| crystal | method | remark | result |
|---|---|---|---|
| the reaction Rh(EtCp)* → Rh(cyclo[C(CHCH3)CHCHCHCH])* + H* on Rh(111) | r²SCAN+rVV10//rev-vdW-DF2 | the same calculation in rev-vdW-DF2 missed its lab check; the slab's lower magnetic state isn't used | activation barrier from the adsorbed reactant 0.79 eV |
| surface reaction BH2OH_ads → BH2_ads + OH_ads over Ru(0001) | RPBE//rev-vdW-DF2 | - | activation barrier from the adsorbed reactant 1.40 eV; energy of the transition state relative to the gas-phase reactant 0.05 eV |
| reaction SiHCH3* → CH3* + SiH* on Si/Ti-terminated C54-TiSi2(131) (axes a < b < c) | r²SCAN+rVV10//rev-vdW-DF2 | the same calculation in rev-vdW-DF2 missed its lab check | activation barrier from the adsorbed reactant 0.83 eV |
| dissociation of adsorbed CH3CCH2 into adsorbed CH3CCH and H on W(110) | optB88-vdW//rev-vdW-DF2 | the same calculation in rev-vdW-DF2 missed its lab check; the saddle is mainly another motion than the bond's breaking | activation barrier from the adsorbed reactant 0.07 eV |
| BH* + * → B* + H* on Mo(111), with * a surface site | rev-vdW-DF2 | this method missed its lab check | activation barrier from the adsorbed reactant 0.48 eV |
| CHCC(ads) → CCC(ads) + H(ads) on CoAl(110) with mixed Al/Co termination | r²SCAN+rVV10//rev-vdW-DF2 | the same calculation in rev-vdW-DF2 missed its lab check; the energy of spin polarization is rev-vdW-DF2's; the program warned about an electronic state; the slab's lower magnetic state isn't used | activation barrier from the adsorbed reactant 0.71 eV |
| dissociation of adsorbed SiCl2 into SiCl* and Cl* on Si-terminated t-WSi2(112) (tetragonal) | rev-vdW-DF2 | this method missed its lab check | activation barrier from the adsorbed reactant 0.29 eV; energy of the transition state relative to the gas-phase reactant -1.91 eV |
| elementary step AlH(CH3)Cl* + * → AlHCl* + CH3* on Al-terminated Al3Ta(110) | RPBE//rev-vdW-DF2 | - | activation barrier from the adsorbed reactant 0.80 eV; energy of the transition state relative to the gas-phase reactant -0.53 eV |